## amorphous HfO2 with 6.7 OH/nm², tris(cyclopentadienyl)lanthanum adsorbed on a full inhibitor layer of aniline (bound by aniline + OH* → C6H6N* + H2O; 4.2 per nm²), less one molecule per cell,, surface cell area 1.19 nm², p = 10 Pa
transition-state theory on ωB97M-V//r2SCAN+rVV10 results
remark: not checked against measurements; one patch of a glass that a learned potential made; with estimated vibrations
log10 of the equilibrium site occupancy (fraction of sites) by the intact molecule at 250 °C, neglecting reactions: -2.8

## W(110) + (2×1)-O(3-fold hollow) at θ = 1/2, reaction MoCl5 → MoCl4* + Cl* at a full inhibitor layer of aniline (bound by aniline → C6H6N* + ½ H2; 3.5 per nm²), less one molecule per cell,, 1.70 nm² supercell
r2SCAN+rVV10 results
remark: an unconfirmed saddle
reacting Mo···Cl separation at the transition state: 3.21 Å
reacting Cl···W separation at the transition state: 2.54 Å
reacting Mo···O separation at the transition state: 2.60 Å

## clean TiN(100) surface, tricarbonyl(trimethylenemethane)ruthenium adsorbed on a full inhibitor layer of acetone (bound by acetone → C3H5O* + ½ H2; 3.4 per nm²), less one molecule per cell,, 1.78 nm² supercell
r2SCAN+rVV10 results
shortest O–Ti distance between the molecule and the surface (O in the molecule, Ti in the surface): 2.44 Å
elevation of the precursor's Ru above the highest non-hydrogen atom of the undisturbed layer: 1.2 Å
net QTAIM (Bader) charge of the adsorbed species: -0.06 e

## amorphous SiO2 with 4.1 OH/nm², (cyclopentadienyl)tris(dimethylamido)hafnium adsorbed on a full inhibitor layer of CF3COOH (bound by CF3COOH + OH* → C2O2F3* + H2O; 3.4 per nm²), less one molecule per cell,, 1.45 nm² supercell
HSE06-D3(BJ)//r2SCAN+rVV10 results
remark: not checked against measurements; one patch of a glass that a learned potential made; the slab has a lower form
adsorption energy for molecular (undissociated) adsorption, negative if favorable: -0.77 eV